Compound, System, Functional, Remark, "Molecular E_ads, negative for exothermic adsorption [eV]"
non-crystalline HfO2 with 6.7 surface OH groups per square nanometer, "tricarbonyl(trimethylenemethane)ruthenium adsorbed on a full inhibitor layer of aniline (bound by aniline + OH* → C6H6N* + H2O; 4.2 per nm²), less one molecule per cell,, 1.19 nm² periodic slab model", optB88-vdW//r²SCAN+rVV10, not checked against measurements; one patch of a glass that a learned potential made, -0.70
amorphous Si3N4 with surface densities of 4.3 NH2 and 4.3 NH per nm², "1,2,4-triazole adsorbed, 1.16 nm² periodic slab model", optB88-vdW//r²SCAN+rVV10, not checked against measurements; one patch of a glass that a learned potential made; the slab has a lower form, -1.14
clean copper (111) surface, "RuO4 adsorbed on a full inhibitor layer of HCOOH (bound by HCOOH → CHO2* + ½ H2; 6.7 per nm²), 1.48 nm² periodic slab model", r²SCAN+rVV10, "not checked against measurements; the inhibitors move aside, over an unknown barrier", -1.59
non-crystalline Al2O3 with 7.2 surface OH groups per square nanometer, "bis(dimethylamino)dimethylsilane adsorbed, 1.11 nm² periodic slab model", ωB97M-V//r²SCAN+rVV10, not checked against measurements; one patch of a glass that a learned potential made; the slab has a lower form, -1.52
clean (100) surface of TiN, "(benzene)(1,3-cyclohexadiene)ruthenium adsorbed on a full inhibitor layer of butanethiol (bound by BuSH → C4H9S* + ½ H2; 5.6 per nm²), less one molecule per cell,, 1.78 nm² periodic slab model", optB88-vdW//r²SCAN+rVV10, not checked against measurements; the reference layer relaxed to a lower form, -0.81
clean tungsten (110) surface, "tetrakis(dimethylamido)zirconium adsorbed on a full inhibitor layer of acetylacetone (enol) (bound by Hacac → C5H7O2* + ½ H2; 2.7 per nm²), less one molecule per cell,, 1.48 nm² periodic slab model", rev-vdW-DF2//r²SCAN+rVV10, not checked against measurements, -0.58
"OH-covered Cu2O(100) (5.6 bridging OH per nm²), a model for native Cu oxide", "MoCl5 adsorbed on a full inhibitor layer of bis(dimethylamino)dimethylsilane (bound by SiMe2(NMe2)2 + H* → SiC4H12N* + C2H7N; 1.4 per nm²), less one molecule per cell,, 1.43 nm² periodic slab model", rev-vdW-DF2//r²SCAN+rVV10, not checked against measurements, -2.18
"amorphous SiO2 with a methylated surface, used as a model of SiOCH, having 2.8 Si-CH3 and 1.4 OH per square nanometer", "dichlorobis(cyclopentadienyl)hafnium adsorbed, 1.45 nm² periodic slab model", HSE06-D3(BJ)//r²SCAN+rVV10, not checked against measurements; one patch of a glass that a learned potential made; the slab may have a lower form, -1.05
"amorphous Si2N2O with 1.7 NH2, 3.4 OH and 3.4 NH per nm²", "tricarbonyl(trimethylenemethane)ruthenium adsorbed, 1.18 nm² cell", rev-vdW-DF2//r²SCAN+rVV10, not checked against measurements; one patch of a glass that a learned potential made; the slab has a lower form, -0.64
Si(100)-(2×1):H with one H per dimer atom, "SiHCl3 adsorbed, 1.18 nm² periodic slab model", rev-vdW-DF2//r²SCAN+rVV10, not checked against measurements, -0.31
amorphous Ta2O5 with 4.7 OH per nm², "bis(ethylcyclopentadienyl)ruthenium adsorbed on a full inhibitor layer of (dimethylamino)trimethylsilane (bound by SiMe3(NMe2) + H* → SiC3H9* + C2H7N; 3.9 per nm²), 1.27 nm² cell", r²SCAN+rVV10, not checked against measurements; crowded by its periodic images; one patch of a glass that a learned potential made; the slab has a lower form, -0.78
clean platinum (111) surface, "MoCl5 adsorbed on a full inhibitor layer of acetic acid (bound by AcOH → C2H3O2* + ½ H2; 7.2 per nm²), 1.67 nm² periodic slab model", rev-vdW-DF2//r²SCAN+rVV10, "not checked against measurements; the adsorbed precursor is ionized, so this holds only at about one per cell", -1.17
clean molybdenum (110) surface, "Mo(C6H6)2 adsorbed on a full inhibitor layer of aniline (bound by aniline → C6H6N* + ½ H2; 2.6 per nm²), less one molecule per cell,, 1.54 nm² periodic slab model", rev-vdW-DF2//r²SCAN+rVV10, not checked against measurements; a structure isn't fully relaxed, -1.29
clean ruthenium (0001) surface, "tetrakis(tert-butoxo)hafnium adsorbed on a full inhibitor layer of butylphosphonic acid (bound by BuPO3H2 → PC4H10O3* + ½ H2; 5.7 per nm²), less one molecule per cell,, 1.57 nm² periodic slab model", rev-vdW-DF2//r²SCAN+rVV10, not checked against measurements; the reference layer relaxed to a lower form, -0.76
bare Co(0001), "tetrakis(dimethylamido)hafnium adsorbed on a full inhibitor layer of ethanol (bound by EtOH → C2H5O* + ½ H2; 5.4 per nm²), 1.47 nm² cell", r²SCAN+rVV10, not checked against measurements, -0.67
"4H-SiC(0001), with one H on each top Si atom", "(dimethylamino)trimethylsilane adsorbed, 0.98 nm² cell", ωB97M-V//r²SCAN+rVV10, not checked against measurements; on the hexagonally stacked one of this polytype's two terraces, -0.52
"amorphous WO3 with 4.1 OH per nm² (a model of tungsten's native oxide), carrying the product of O-H* + Ru(EtCp)2 → O-Ru(EtCp)* + EtCpH", "H2 adsorbed, 1.46 nm² cell", HSE06-D3(BJ)//r²SCAN+rVV10, not checked against measurements; one patch of a glass that a learned potential made, -0.46
amorphous TiO2 with 4.1 OH per nm², "tetrakis(dimethylamido)hafnium adsorbed on a full inhibitor layer of 3-hexyne (bound by hexyne + H* → C6H11*; 2.7 per nm²), 1.46 nm² cell", rev-vdW-DF2//r²SCAN+rVV10, not checked against measurements; one patch of a glass that a learned potential made, -0.53